Computed values

DFT-LDA run on InGa₅As₂Sb₄ [P3m1], neutral antimony vacancy (site 4 of 4), 36-atom cell, μ_i = μ_i(pure element) (remark: doubtful) finished: defect formation enthalpy ΔH_f = 2.75 eV
PET-OMAD-S (machine-learned potential) run on CaHfAg₂Sn₄ [P4/mmm], neutral silver vacancy (next to 4 Ca and 8 Sn), 32-atom cell, μ_i = μ_i(pure element) finished: defect formation enthalpy ΔH_f = 0.25 eV
PET-MAD-S 1.6 (machine-learned potential) run on IrCo₃GeSi₃ [R3], neutral silicon antisite on the iridium site, 32-atom cell, μ_i = μ_i(pure element) finished: defect formation enthalpy ΔH_f = 3.44 eV
PBE+D3(BJ) run on Hf₃SnS₈ [P-3m1], neutral hafnium vacancy (site 1 of 2), 36-atom cell, μ_i = μ_i(pure element) finished: defect formation enthalpy ΔH_f = 7.33 eV